First-principles data

Measurements on SiO2 (P41212) find a linear thermal expansion coefficient of 12.5 10⁻⁶/K (α-cristobalite, 293 to 373 K) and a linear thermal expansion coefficient of 52.7 10⁻⁶/K (low cristobalite, along c, 301 to 491 K). With r²SCAN, we obtain for α-cristobalite SiO2 in P41212 an αa (300 K) of 6.6 10⁻⁶/K, a linear thermal expansion coefficient αb at 300 K of 6.6 10⁻⁶/K and a coefficient of thermal expansion (CTE) in the c direction at 300 K of 17.1 10⁻⁶/K.